silanol-terminated SiO₂(101) in the α-cristobalite structure, αOH = 4.9 OH/nm² (single silanols only), reaction O-H* + SiPh(OMe)3 → O-SiPh(OMe)2* + MeOH (first ligand exchange), 1.63 nm² cell; HSE06-D3(BJ)//r2SCAN+rVV10 (remark: not checked against measurements); adsorption energy of the reactant before it reacts (negative values mean binding) -1.26 eV; energy change on going from the separated reactants to the separated products -0.78 eV; E(separated products, best site found) − E(separated reactants) -1.06 eV; reaction energy ΔE, separated reactants → adsorbed products (before desorption) -1.19 eV; E_des (product) 0.41 eV
S at the Σ9 (114)[1-10] symmetric tilt grain boundary in fcc Cu, substituting for Cu, 0.92 solute atoms per nm²; r2SCAN + Landauer transport (remark: this method missed its lab check on pure metals' clean boundaries; a lower structure may exist; may not be converged); ΔγGB (specific resistance change from the clean GB) 0.115 fΩ m²; RA product 0.232 fΩ m²; mean electron reflection probability 20.8 %; Landauer conductance per unit area 0.8962 ×10¹⁵ S/m²
polar orthorhombic (Pca21) ZrO₂ with Te on 6.25% of the cation sites, stress-free, one quasi-random Zr30Te2O64 cell, single domain, axis 1 the long one and 3 along the polarization as counted from fluorite; r2SCAN+rVV10 (remark: not checked against measurements); e33 -1.17 C/m2; e31 -1.59 C/m2; e32 -1.49 C/m2; e15 -0.26 C/m2; e24 0.73 C/m2
planar-constrained hexagonal h-Ga₀.₇₅Sc₀.₂₅N with 8.33% of the cations replaced by Al, stress-free, one quasi-random Ga32Sc12Al4N48 cell; DFT (PBEsol); lattice parameter a 3.415 Å; unit-cell dimension along the c axis 4.532 Å
bare cubic TaN(100), distorted, N atom (bonded to N, and to Ta of the surface) of intact adsorbed N2O, coverage 0.65 per nm²; RPBE ΔSCF on r2SCAN+rVV10 geometries (remark: its lab check passed, but had no case like this; the thin slab distorts; the surface is metastable, as it has a lower form; the slab is probably too thin, so it may be 0.4 eV off; at best metastable, as a reacted form is lower); N 1s core-level binding energy (CLBE, Fermi-level reference, aligned to one measured peak) 397.19 eV; N 1s core-level shift with respect to the substrate line -1.26 eV
surface reaction CH₃NC(CH₃)NCH₂_ads → CH₃NC(CH₃)NCH_ads + H_ads on single-crystal Rh(111); r2SCAN+rVV10//rev-vdW-DF2 (remark: the same calculation in rev-vdW-DF2 missed its lab check; the slab's lower magnetic state isn't used); activation energy from the adsorbed reactant 0.59 eV; energy of the activated complex relative to the reactant in the gas phase -2.85 eV
the aqueous cleavage of the Si-O bond of Si(OSiH3)2F-OSiH3 (a cluster model of SiO2) by HF with HCl, 3 further explicit waters, etchant at 1 mol/L, its parts already together, associative path; ωB97M-V/SMD//B3LYP-D4 (remark: this method missed its lab check); activation free energy at 25 °C (largest rise from the reactants or any earlier minimum) 60.0 kJ/mol; log10 of the reaction rate per bond in 1/s from the Eyring equation at 25 °C with the preassociated etchant complex at 1 M 2.3
sapphire (aluminum(III) oxide), Hf replacing Al adjacent to a H interstitial, charge -2, C1 symmetry; RPBE at r2SCAN's lattice; length of the defect's H-Al bond 1.642 Å
gas-phase DEA pathway of Co(SiCl₃)(CO) with Co(CO)⁻ as the ionic fragment and SiCl₃ as the neutral fragment; PBE0-D3(BJ)//ωB97X-D3(BJ) (remark: not checked against measurements); thermodynamic energy threshold E_thr at 0 K 2.20 eV
H/Si(100)-(2×1) at one H per dimer atom, reaction Ru(tmm)(CO)3 → Ru(tmm)(CO)2* + CO (Ru(tmm)(CO)3 = tricarbonyl(trimethylenemethane)ruthenium) at a full inhibitor layer of butylphosphonic acid (bound by BuPO3H2 + H* → PC4H10O3* + H2; 5.1 per nm²), 1.18 nm² cell, gas at 10 Pa; transition-state theory on rev-vdW-DF2//r2SCAN+rVV10 (remark: not checked against measurements; a surface atom is drawn up, over an unknown barrier; from a constrained structure, not a true saddle; its electronic state is in doubt; other bonds change too; the final products' energy is unknown; with estimated vibrations); log10 of the net turnover frequency in s⁻¹ at 150 °C, neglecting competing reactions -57.8; log10 of the net turnover frequency in s⁻¹ at 250 °C, neglecting competing reactions -46.6; log10 of the net turnover frequency in s⁻¹ at 350 °C, neglecting competing reactions -39.0
amorphous In-Ga oxide (In:Ga = 3:1), O atom (neighbours Ga at 1.92 Å (which has 4 O), In at 2.07 Å (5 O), In at 2.24 Å (6 O)), defect-free, quenched sample 3, 1 eV broadening, energy scale calibrated to ZnO's measured peak; LAK with a full core hole on r2SCAN geometries (remark: not checked against measurements; a learned potential made the glass); O K-edge XANES peak height (absolute cross section, peak 1 of 3) 1.01 Mb; O K-edge XAS peak cross-section (peak 2 of 3) 0.88 Mb; σ_abs at the 3rd of 3 O K-edge peaks 0.63 Mb
anatase polymorph of TiO₂ with 1 O-site vacancy and substitution of 2 Ti by Dy per 12 formula units, lowest arrangement found, stress-free; HSE06 on r2SCAN+rVV10 geometries (remark: the same calculation in r2SCAN+rVV10 missed its lab check; the rutile cell is partly reconstructed; the rutile cell can't hold a distortion that may lower it; the anatase cell is partly reconstructed; these methods wrongly put other TiO2 phases below rutile); total energy with respect to the rutile phase -67.3 meV per formula unit
aqueous cleavage of the Si-C bond of Si(OH)3-CH=CH2 (a cluster model of a low-k film, as made or after a plasma) by OH⁻, 3 further explicit waters, etchant at 1 mol/L, associative path; ωB97M-V/SMD//B3LYP-D4 (remark: this method missed its lab check; B3LYP-D4 and ωB97M-V disagree, so the saddle may be misplaced); activation free energy at 25 °C (largest rise from the reactants or any earlier minimum) 106.7 kJ/mol; log₁₀(k_TST/s⁻¹) per bond (25 °C, [etchant] = 1 M) -5.9; log_10 of the per-bond second-order Eyring rate constant (M⁻¹ s⁻¹) at 25 °C in the dilute limit -4.6
gas-phase ion-pair dissociation e⁻ + TaOBr₂ → TaOBr⁺ + Br⁻ + e⁻; B2GP-PLYP-D3(BJ)//ωB97X-D3(BJ) (remark: not checked against measurements); thermodynamic energy threshold E_thr at 0 K 9.16 eV
interstitial F in the subsurface of Si-terminated C54-TiSi₂(111), axes a < b < c, the most weakly bound atom of an adsorbed layer of 10.3 F atoms/nm² (7 per cell), with the others left on the surface, most stable site up to 2.15 Å deep; RPBE on rescaled rev-vdW-DF2 geometries (remark: the same calculation in rev-vdW-DF2 missed its lab check on pure metals; the clean surface is partly reconstructed; the layer reconstructs the surface, and other reconstructions may be lower); energy difference ΔE with respect to F at the surface adsorption site 4.02 eV
polar orthorhombic (Pca21) Hf₀.₅Zr₀.₅O₂ with Sn on 6.25% of the cation sites, (001) film at +2% biaxial strain, one quasi-random Hf15Zr15Sn2O64 cell, single domain, axis 1 the long one and 3 along the polarization as counted from fluorite; r2SCAN meta-GGA (remark: not checked against measurements); e33 -2.41 C/m2; e31 -4.12 C/m2; e32 -2.26 C/m2; e15 -0.74 C/m2; e24 0.38 C/m2
a-InGaZnO₄ model prepared by cooling at 270 K/ps, O atom (bonded to 2 In and 1 Zn; to 2 In and 2 Zn without the defect; 2.90 Å from the defect) at an O vacancy (charge +2; the missing O was bonded to 1 In, 1 Ga and 1 Zn; nearest metals Zn at 1.7 Å, In at 2.1 Å, Ga at 2.9 Å, Zn at 3.2 Å and Zn at 3.5 Å); r2SCAN meta-GGA (remark: not checked against measurements; a learned potential made the glass; includes a lasting rearrangement of the glass; without the cell's charged background, about 0.2 eV higher per unit of positive charge; with the core hole its sign may differ); initial-state O 1s core-level binding energy shift relative to the O average in the defect-free film 0.20 eV; O 1s BE shift (initial state only, same atom, defective minus pristine) 0.79 eV
a-HfO₂ (6.7 OH/nm²), HfCl4 adsorbed on a full inhibitor layer of hexanethiol (bound by HexSH + OH* → C6H13S* + H2O; 4.2 per nm²), 1.19 nm² cell; r2SCAN+rVV10 (remark: one patch of a glass that a learned potential made; the adsorbed precursor has a lower state, perhaps behind a barrier); closest Cl···Hf contact, Cl of the molecule to Hf of the surface 2.77 Å; closest Hf···O contact, Hf of the molecule to O of the surface 2.05 Å; elevation of the precursor's Hf above the highest non-hydrogen atom of the undisturbed layer -7.3 Å; Bader charge of the adsorbate -0.15 e
NiAl [Pm-3m], step along [001] on the (110) surface, unreconstructed, one layer high, from the vicinal (430) surface with terraces 14.2 Å wide, second lowest-energy edge termination in PBEsol at midway chemical potentials, whose least coordinated atom is Ni with 8 neighbours, with 0.5 fewer Al atoms per period than the crystal and its terraces would have, mean over the Ni atoms with 10 neighbours within 2.98 Å; DFT (PBEsol); displacement Δz from the ideal bulk site along the outward normal of the vicinal surface -0.12 Å; mean signed deviation of bond lengths from their bulk values -1.4 %; centre of gravity of the occupied d states referenced to the Fermi energy -1.97 eV
otherwise H-terminated GaN(0001), reaction NH3(g) + CH3* → NH2* + CH4(g) (exchange with a surface group; the molecule's H atom bonds to the surface group's C atom, and the rest of the molecule stays on the surface) at a surface Sc atom next to Ga, H on three top atoms in four, a neighbouring Ga bears H, 1.05 nm² cell; transition-state theory on r2SCAN+rVV10 (remark: not checked against measurements); log10[k(700 °C)/s⁻¹], starting from the adsorbed state 10.9; log10[k(900 °C)/s⁻¹], starting from the adsorbed state 11.2; log10[k(1100 °C)/s⁻¹], starting from the adsorbed state 11.3
reaction Mo(N(CH3)2)4(g) + 8/3 AlH3(N(CH3)3)(g) → Mo(s) + 8/3 AlH2(N(CH3)2)(g) + 8/3 N(CH3)3(g) + HN(CH3)2(g) + 1/2 H2(g) + 1/6 N2(g) + 2/3 CH4(g); ωB97M-V with measured sublimation enthalpies (remark: this method missed its lab check); ΔH(298 K) of reaction -1.54 eV
Pca2₁ ZrO₂ with 3.12% Ba on cation sites, compensated by vacancies on 1.56% of O sites, (001) film at 0% biaxial strain, one quasi-random Zr31BaO63 cell, single domain, axis 1 the long one and 3 along the polarization as counted from fluorite; DFT-LDA (remark: not checked against measurements); e33 -1.81 C/m2; e31 -1.16 C/m2; e32 -1.91 C/m2; e15 -0.17 C/m2; e24 0.69 C/m2
pair of neutral Al and Tc atoms in vacuum, lowest electronic state found, spin-unrestricted; scalar-relativistic r2SCAN (remark: spin-contaminated, so the true ground state's may differ); net number of unpaired electrons at 0.7 Å 0.00; net number of unpaired electrons at 0.8 Å 0.00; net number of unpaired electrons at 2.2 Å 4
Ru/o-Hf₀.₅Zr₀.₅O₂/Ru stack in short circuit ((111)-oriented Pca2_1 film, (0001)-oriented metal), 10 cation planes thick, ordered alloy, hcp Ru strained to fit the film, abrupt single-domain model, polarization counted from cubic fluorite, at the interface that the polarization points toward; r2SCAN+rVV10 (remark: not checked against measurements); number of contacts per unit area between film Hf and electrode Ru atoms 13.3 per nm²; minimum d(Hf–Ru) across the interface (film Hf, electrode Ru) 2.99 Å; mean contact distance d(Hf_film–Ru_electrode) 3.29 Å
pseudomorphic Re on bare MgO(100), 3 monolayers; r2SCAN+rVV10; WF 4.63 eV; shortest distance between the first layer and substrate O atoms 2.18 Å; Bader atomic charge averaged over the first layer -0.15 e; abs(ms) per atom in the topmost layer, Hirshfeld partitioning 0.00 μ_B; εd − EF (top layer) -0.89 eV
one K atom on free-standing monolayer h-BN with a six-atom hole (one ring) whose 6 rim atoms each carry one H; HSE06+rVV10 on r2SCAN+rVV10 geometries (remark: not checked against measurements); activation energy for penetration of the sheet from the site where it lands 1.84 eV
wurtzite Al0.75Sc0.25N with Be on 18.8% of the cation sites and compensating vacancies on 6.25% of the N sites, stress-free, one quasi-random Al27Sc12Be9N45 cell, lowest unconstrained path found for polarization reversal in 48 formula units; DFT (PBEsol) (remark: not checked against measurements); polarisation switching barrier 36.0 meV per formula unit
polar orthorhombic (Pca21) Hf0.5Zr0.5O2 with Si on 6.25% of the cation sites, clamped to the polar phase's (001) plane at +1% biaxial strain, in its own lowest orientation, one quasi-random Hf15Zr15Si2O64 cell; r2SCAN+rVV10; effective number of nearest neighbors of Si 4.8; mean bond length of silicon atoms 1.736 Å; effective number of nearest neighbors of Hf 6.2; mean bond length of hafnium atoms 2.115 Å; effective number of nearest neighbors of Zr 6.4; mean bond length of zirconium atoms 2.134 Å
HfCp2Cl2 adsorbed on amorphous Si3N4 with 4.3 NH2 and 4.3 NH per nm², coverage 0.86 per nm², intact; rev-vdW-DF2//r2SCAN+rVV10 (remark: not checked against measurements; one small patch, and a learned potential made the glass; the surface is metastable, as it has a lower form); adsorption energy, negative when adsorption is favourable -0.85 eV
gaseous SiMe2(tBu)⁺, singlet, cation of: (tert-butyl)dimethylsilicon; ωB97X-D3(BJ); distance from the Si centre to the nearest ligand C atom 1.828 Å; longest Si–C distance from the central atom to a ligand 1.842 Å; C-Si-C bond angle (min.) 118 degrees; largest ∠C–Si–C 122 degrees
bare W(110) surface, ordered monolayer of the phosphonic acid C6H7O3P (R-PO(OH)2 → RPO3* + H2, R = phenyl), 4.04 molecules per nm², 2 per cell; BEEF-vdW on rev-vdW-DF2 geometries (remark: not checked against measurements); reaction energy per molecule relative to the uncoated surface and gas-phase molecules (negative = favorable) -3.34 eV; φ (uncoated substrate) 5.07 eV
*CH₃CH₂CH₂N(CH₃)CH₃ → *CH₃CHCH₂N(CH₃)CH₃ + *H on theta-CuAl₂(001) (Al-terminated); rev-vdW-DF2; C-H separation at the saddle point for the dissociating bond 1.56 Å; absolute value of the transition-state imaginary frequency, frozen slab 1137 cm⁻¹; q_ads(TS), net Bader charge -1.06 e; ΔZPE‡ (forward) -0.19 eV